Within r2SCAN, CaZr2Ir2 (I4/mmm, tetragonal) (biaxial ε∥ = -1.5%, (001) plane) is found to have a DOS within ~0.2 eV of EF of 0.664 states/eV per atom, an E_strained − E_unstrained of 5.018 meV atom⁻¹ and an average in-plane stress (tensile positive) of -2.554 GPa.

cubic perovskite BaMoO3 (Pm-3m, cubic) was studied in HSE12s, where its DOS within ~0.2 eV of EF equals 0.326 states/eV per atom.

Within r²SCAN+SOC, Mg2YNi2 (I4/mmm, tetragonal) is found to have a DOS within ~0.2 eV of EF of 0.609 states/eV per atom.

IrAl2 (Fm-3m) was studied in PBEsol, where its DOS within ~0.2 eV of EF equals 0.416 states/eV per atom, its average Fermi velocity equals 8.516 10⁵ m/s, its direction-averaged Drude plasma frequency equals 7.254 eV and its orientationally averaged ρλ figure of merit equals 8.907 10⁻¹⁶ Ω m².

TaSe2 (R-3m) was studied in rVV10, where its DOS within ~0.2 eV of EF equals 0.584 states/eV per atom and its average Fermi velocity equals 4.622 10⁵ m/s.

Within rVV10, orthorhombic black P (uniaxial ε_[100] = -2.25%, ε⊥ = 0) is found to have a DOS within ~0.2 eV of EF of 0.026 states/eV per atom, an E_strained − E_unstrained of 6.011 meV atom⁻¹ and a stress along the uniaxial loading direction (positive for tension) of -4.303 GPa.

Within r2SCAN, D03 Fe3Ga (under 6 GPa pressure) is found to have a DOS within ~0.2 eV of EF of 0.936 states/eV per atom, an average Fermi velocity of 2.958 10⁵ m/s, a degree of spin polarisation around EF of -64.52 % and a maximum atom-resolved spin moment of 2.657 μB. In the lab, Fe3Ga (Fm-3m) at ambient pressure shows an ordered moment of 2.18 μB (for Fe, 298 K, site D).

L21 MnCo2Sn (sheared by +2.25% between the [110] and [001] axes) was studied in mBEEF, where its DOS within ~0.2 eV of EF equals 0.528 states/eV per atom, its average Fermi velocity equals 4.227 10⁵ m/s, its degree of spin polarisation around EF equals 0.76 % and its maximum atom-resolved spin moment equals 3.523 μB. In experiments on unstrained MnCo2Sn (L2_1, Fm-3m), the ordered moment is 3.6 μB (for Mn).